Within BLYP+U, Li2InGaSe2Te2 (C2) is found to have a theoretical E_gap of 1.7 eV.
Ba2SrCa7Zn2 (I4mm, No. 107) (keeping the Ba2SrCa7Mg2 lattice) was studied in HSE06, where its theoretical E_gap equals 0.0 eV.
CsKPbF6 (P312, No. 149) was studied in CAM-B3LYP, where its theoretical E_gap equals 9.0 eV.
Within LDA, InB4P4Sb (I-4, No. 82) is found to have a theoretical E_gap of 1.0 eV.
HfMoSi2C4 (P3m1, No. 156) (-2% (0001) biaxial strain) was studied in HSE03, where its theoretical E_gap equals 0.0 eV.
Ta3RuN4 (P-3m1, No. 164) was studied in r2SCAN-L, where its theoretical E_gap equals 0.0 eV.
Within HSE06, In3AlAs2Sb2 (Pmm2) (+3% uniaxial strain along [010]) is found to have a theoretical E_gap of 0.2 eV.
Within PBEsol+D3(BJ), F (elemental fluorine) (I4/m, No. 87) is found to have a theoretical E_gap of 2.5 eV.
Within HSE06, CaAg2Zn2 (I4/mmm, No. 139) is found to have a theoretical E_gap of 0.0 eV.
Cs4AuHCl2 (P2/m, No. 10) (+1.5% uniaxial deformation along [010]) was studied in HSE06, where its theoretical E_gap equals 3.3 eV.
Mg2CdZnTe2Se2 (Pmm2, No. 25) was studied in evGW0@r2SCAN, where its theoretical E_gap equals 2.7 eV.
Within PBEsol+D3(BJ), Ga2BiSbO8 (Cmmm, No. 65) (remark: doubtful: the gap is so narrow that the bands may be crossed or inverted) is found to have a theoretical E_gap of 0.0 eV.
SnGe3SeTe3 (Pm, No. 6) (-1% (001) biaxial strain) was studied in r2SCAN+rVV10+SOC (remark: doubtful: the gap is so narrow that the bands may be crossed or inverted), where its theoretical E_gap equals 0.1 eV.
Within HSE06, Pt10PbGe (P-1) is found to have a theoretical E_gap of 0.0 eV.
Sr2SbH (P4/nmm, No. 129) was studied in HSE06, where its theoretical E_gap equals 1.4 eV.
Within r2SCAN+SOC, Zr3Sn (Cmcm, No. 63) is found to have a theoretical E_gap of 0.0 eV. Experiment gives Zr3Sn (A15, Pm-3n) a band gap of 0 eV (a metal, no gap).